compound & space group & case & method & remark & result \\
\hline
La6MoO12 & R-3 & P substituting for O (next to 4 La), 1 in 24 & HSE06 hybrid DFT & doubtful: two programs disagree under PBEsol & largest on-site spin moment 0.579 μ_B \\
HfSc8Ge3N3 & Cm & far pair & r2SCAN meta-GGA & - & DOS within ~0.4 eV of E$_{F}$ 0.586 states/eV per atom \\
LaScGa2 & P4/mmm & Li substituting for Ga, 12.5% Li & HISS & - & DOS within ~0.4 eV of E$_{F}$ 0.432 states/eV per atom \\
AgInTe$_{2}$ & No. 122 & Gd at the Ag position, substitution level 1/8 & DFT (PBEsol) & - & a 6.547 Å; length of lattice vector c 12.77 Å; average distance from the impurity site to the 4 nearest atoms 2.991 Å; relative change in mean atomic volume 3.439 % \\
LaPdGe$_{2}$Si & No. 107 & - & PET-OMAD-S (machine-learned potential) & - & C$_{44}$ 40.69 GPa; VRH Poisson's ratio 0.339; speed of sound (longitudinal, polycrystalline) 4.467 km s⁻¹; transverse acoustic velocity v$_{T}$ in polycrystalline form 2.207 km s⁻¹; θ$_{D}$ from the mean sound velocity 276.3 K \\
Ir$_{3}$Pt & No. 123 & Pd at the Pt position, substitution level 1/8 & r²SCAN+rVV10 & - & substitutional energy 0.1 eV \\
Ca$_{4}$S$_{3}$(10-11) slab & No. 166 & 10.2 Å thick film & HSEsol & - & computed energy band gap 0.0 eV \\
Pd$_{4}$Al(001) slab & No. 198 & 13.2 Å thick film & DFT (PBEsol) & - & vacuum work function 4.8 eV \\
NiAgCu2Al6 & Cm & (010) surface, 4.1 Å film & DFT-LDA & - & vacuum work function 4.5 eV \\
WMoCrC$_{3}$ & No. 174 & Ni at the Cr position, substitution level 1/6 & DFT (PBEsol) & - & substitutional energy 2.8 eV \\
La6BiSe5 & C2/m & (010) surface, 13.0 Å film & PET-OMAD-S (machine-learned potential) & - & surface energy per unit area 0.7 J m-2 \\
Np2Pd2In & P4/mbm & - & MGGAC & not the ground state & computed energy band gap 0.0 eV \\
GeS2 & Fdd2 & Mn substituting for Ge (site 1 of 2), 1 in 12 & MACE-MPA-0 (machine-learned potential) & doubtful: it relaxed to a cell whose proportions differ from the given one's by over 8% & substitutional energy 0.4 eV \\
Ti$_{2}$MoAl$_{5}$ & No. 123 & Zr at the Ti position (site 2 of 2), substitution level 1/8 & DFT-LDA & doubtful: it includes the strain energy of another functional's geometry & substitutional energy 0.1 eV \\
K$_{2}$Cr$_{3}$O$_{10}$ & No. 14 & neutral O vacancy (site 4 of 10), 60 atoms/cell & LDA+U & - & computed highest occupied to lowest unoccupied eigenvalue gap 1.103 eV \\
La$_{2}$PtGe$_{3}$ & No. 25 & Sr at the La position (next to 8 Ge and 4 Pt), substitution level 1/8 & HSE06 hybrid DFT & - & DOS within ~0.4 eV of E$_{F}$ 0.311 states/eV per atom \\
BaIrPtGa$_{2}$ & No. 129 & - & r2SCAN meta-GGA & - & formation energy -0.7 eV/atom \\
Zr$_{2}$ZnSi(010) slab & No. 38 & 5.7 Å thick film & HSE06 hybrid DFT & - & vacuum work function 3.9 eV \\
WRu$_{3}$(100) slab & No. 139 & 7.6 Å thick film & r2SCAN meta-GGA & - & surface energy per unit area 3.3 J m-2 \\
Ti2SiN & P63/mmc & Sn substituting for Si, 1 in 8 & PET-OMat-S (machine-learned potential) & - & substitutional energy 0.9 eV \\
VWO$_{4}$ & No. 109 & - & DFT (PBEsol) & - & volume 10 Å³ per atom \\
MgPb$_{3}$S$_{2}$Se$_{2}$(11-20) slab & No. 160 & 6.2 Å thick film & r2SCAN meta-GGA & - & ionization potential 4.7 eV \\
AlTiNbO6 & Cc & Ge substituting for Al, 1 in 4 & HSE06 hybrid DFT & - & substitutional energy 4.2 eV \\
SrVO$_{2}$H & No. 123 & - & PBEsol+DMFT & - & maximum long-time d-shell magnetic moment in the paramagnetic phase 1.850 μ_B; max. instantaneous d moment 2.201 μ_B \\
Hf2ZnN & - & (11-20) film, about 10 Å thick (on the ordered crystal's own axes), with Cd for the outermost Zn & DFT (PBEsol) & - & vacuum work function 3.6 eV \\
Sc$_{4}$Pd$_{2}$Ag & - & (0001)-oriented film, thickness ≈ 15 Å, indices referred to the ordered cell, Zr substituted for the outermost Sc & HSE06 hybrid DFT & - & computed energy band gap 0.0 eV \\
Ba$_{2}$CaB$_{2}$S$_{6}$ & No. 12 & - & r2SCAN meta-GGA & - & a 11.56 Å; b-axis lattice constant 6.581 Å; length of lattice vector c 8.012 Å \\
K$_{2}$Ag$_{2}$GeSe$_{4}$(010) slab & No. 70 & 13.7 Å thick film & HSE06 hybrid DFT & - & ionization potential 5.7 eV \\
Zn$_{7}$S$_{4}$Te$_{3}$ & No. 160 & In at the Zn position (site 7 of 7), substitution level 1/21 & r²SCAN+SOC & - & computed maximum gap around the Fermi energy 0.307 eV; computed highest occupied to lowest unoccupied eigenvalue gap 0.000 eV \\
AuSnBi(11-20) slab & No. 156 & 8.4 Å thick film & r2SCAN meta-GGA & - & DOS within ~0.2 eV of E$_{F}$ 0.563 states/eV per atom \\
SrCaHgP2 & Cmc21 & - & DFT (PBEsol) & - & directionally averaged hole effective mass (harmonic mean) 0.210 mₑ; G$_{Hill}$ 32.49 GPa; polycrystalline Young's modulus (Hill) 80.61 GPa; VRH Poisson's ratio 0.240; speed of sound (longitudinal, polycrystalline) 4.195 km s⁻¹ \\
HfTi2VSi8 & P1 & neutral Si vacancy (next to 2 Hf, 2 Si and 4 Ti), 36-atom cell & HSE12 & - & DOS within ~0.4 eV of E$_{F}$ 0.226 states/eV per atom \\